Computed values

According to transition-state theory on RPBE with r2SCAN+rVV10's prefactor, a single In adatom at a B step (with a triangular microfacet) of Ag(111) (remark: the same calculation in r2SCAN+rVV10 missed its lab check on barriers; only a scale, as the barrier is under 3 kT) has a terrace site-to-site jump frequency per path at 25 °C of 3e+11 s⁻¹, a terrace site-to-site jump frequency per path at 100 °C of 3.8e+11 s⁻¹, a terrace site-to-site jump frequency per path at 250 °C of 4.9e+11 s⁻¹ and a terrace site-to-site jump frequency per path at 400 °C of 5.7e+11 s⁻¹.
At the transition-state theory on RPBE with r2SCAN+rVV10's prefactor level, one Co adatom at the triangular-microfaceted B step of the Au(111) surface (remark: the same calculation in r2SCAN+rVV10 missed its lab check on barriers) shows a terrace site-to-site jump frequency per path at 25 °C of 3.2e+10 s⁻¹ and a terrace site-to-site jump frequency per path at 100 °C of 7e+10 s⁻¹.
At the transition-state theory on r2SCAN+rVV10 with PBEsol's prefactor level, a single Nb adatom at an A step (with a square microfacet) of Pd(111) (remark: this method missed its lab check on barriers; the adatom is metastable, as it's lower once it enters or rearranges the surface; the slab's magnetism may be an artefact; the prefactor is assumed, and may be tenfold off) shows a terrace site-to-site jump frequency per path at 25 °C of 1.8e+11 s⁻¹.
At the transition-state theory on RPBE with PBEsol's prefactor level, one Nb adatom at the triangular-microfaceted B step of the Rh(111) surface (remark: the same calculation in r2SCAN+rVV10 missed its lab check on barriers; the adatom is metastable, as it's lower once it enters or rearranges the surface) shows a terrace site-to-site jump frequency per path at 25 °C of 2.5e+06 s⁻¹, a terrace site-to-site jump frequency per path at 100 °C of 4.1e+07 s⁻¹, a terrace site-to-site jump frequency per path at 250 °C of 1e+09 s⁻¹ and a terrace site-to-site jump frequency per path at 400 °C of 5.9e+09 s⁻¹.
According to transition-state theory on r2SCAN+rVV10 with PBEsol's prefactor, one Ni adatom at the triangular-microfaceted B step of the Ru(0001) surface (remark: this method missed its lab check on barriers; the program warned about an electronic state; the slab's magnetism may be an artefact) has a terrace site-to-site jump frequency per path at 25 °C of 9.3e+07 s⁻¹, a terrace site-to-site jump frequency per path at 100 °C of 7.6e+08 s⁻¹, a terrace site-to-site jump frequency per path at 250 °C of 8.5e+09 s⁻¹ and a terrace site-to-site jump frequency per path at 400 °C of 3.2e+10 s⁻¹.